DFT results

At the harmonic transition-state theory on optB88-vdW//rev-vdW-DF2 level, the bond-breaking step Ir(CH$_2$CHCH$_2$)(CO)$_3$* → Ir(CH$_2$CCH$_2$)(CO)$_3$* + H* on hydrogen-precovered iridium (211), 5.5 H nm⁻² (1.82 nm² cell) (remark: the same calculation in rev-vdW-DF2 missed its lab check on clean surfaces' barriers; may be too fast, as any rise to the separated fragments isn't counted) shows a log10 of the reactive sticking coefficient at 300 °C, neglecting site blocking by the layer of 0.0. According to harmonic transition-state theory on r2SCAN+rVV10//rev-vdW-DF2, the elementary step Si$_2$H$_6$(ad) → SiH$_3$SiH$_2$(ad) + H(ad) on acac-modified Mo(110) (ligand density 2.3 nm⁻²) (1.75 nm² cell, acac: acetylacetonate) (remark: the same calculation in rev-vdW-DF2 missed its lab check on clean surfaces' barriers; the layer has a lower arrangement that the search missed; further bonds break past the saddle) has a log10 of the reactive sticking coefficient at 300 °C, neglecting site blocking by the layer of 0.0. At the harmonic transition-state theory on rev-vdW-DF2 level, the reaction AlH3(N(CH3)3)* → AlH3* + N(CH3)3* on Rh(111) precovered with 1.9 acac per nm² (1.57 nm² cell, acac: acetylacetonate) (remark: this method missed its lab check on clean surfaces' barriers; the barrier may be too high, as the path starts above the reactants' lowest state; only an estimate, as no saddle converged; may be too fast, as any rise to the separated fragments isn't counted) shows a log10 of the reactive sticking coefficient at 300 °C, neglecting site blocking by the layer of 0.0. At the harmonic transition-state theory on RPBE//rev-vdW-DF2 level, CH$_3$OH* → CH$_3$O* + H* on ethylbenzene-precovered Ru(10$\bar{1}$5) (1.8 molecules/nm²) (1.69 nm² cell, PhEt: ethylbenzene) (remark: any barrier to entering the layer is left out) shows a log10 of the reactive sticking coefficient at 300 °C, neglecting site blocking by the layer of -5.7.